Task: estimate the r²SCAN result for a (11-20) slab of Hf2InN (hafnium indium nitride) (space group R3m) (9.6 Å thick film).
Answer: ⟨d_NN⟩ 2.374 Å, vertical distance between the film's topmost and bottommost nuclei 8.034 Å and minimum nearest-neighbour distance 2.060 Å

Q: What does GGA-PBEsol give for Ag substituting for Au in La2Au (space group Pnma) (1 in 8)?
A: The DOS within ~0.4 eV of E_F is 1.032 states/eV per atom.